Calculated properties

ωB97X-D3(BJ) predicts that the gas-phase formation of WH3(O)F and SiH3F from WH2(O)F2 and SiH4 via ligand exchange has a reacting W-F bond length in reactant 1 of 1.87 Å, a Mayer bond order of the first reactant's reacting tungsten–fluorine bond of 0.96, a Hirshfeld charge of W in the first reactant of 0.80 e, a length of the reacting Si–H bond in the second reactant of 1.48 Å, a MBO of the reacting Si–H bond in reactant 2 of 0.96 and a net atomic charge of Si in the second reactant from Hirshfeld analysis of 0.29 e.